Cs2AcScTe4 [P2/m]
functional: HSE06
calculated energy band gap: 1.91 eV